Calculations on hexagonal TaTi (P-6m2, #187) with rev-vdW-DF2 yield a volume per atom of 17.8 A^3/atom.